DFT results

HSE06+D3 gives Mg2ZnI6 (C2/m) (remark: without LO-TO splitting) a highest-frequency Γ mode without LO–TO splitting of 253 cm⁻¹.
HSE06 gives α-O3SiSr (remark: without LO-TO splitting) a highest-frequency Γ mode without LO–TO splitting of 1156 cm⁻¹.